When V_O + F near the interface of a-HfO$_2$ on a-SiO$_2$ (1.5 Å into the amorphous SiO2 from interface 1) is calculated with r2SCAN meta-GGA (remark: one site in one model; a metastable level in HSE06; the same calculation in HSE06 missed its lab check), the (+1/0) charge transition level above the a-HfO$_2$ VBM is 4.01 eV.